According to DFT-r2SCAN, an O atom (bonded to 1 In, 1 Ga and 1 Zn; 3.90 Å from the defect) at interstitial H (charge -1; as H on metal; nearest metals In at 1.8 Å, Zn at 1.9 Å, Zn at 2.1 Å, Zn at 2.3 Å and In at 3.2 Å) in a-InGaZnO4 (cooling rate 3 K/ps) (remark: such values missed their lab check; a learned potential made the glass; usually not the lowest form at this charge; includes a lasting rearrangement of the glass) has a nuclear quadrupole coupling constant C_Q of ¹⁷O of 5.07 MHz and an asymmetry parameter η of the electric field gradient tensor of 0.52.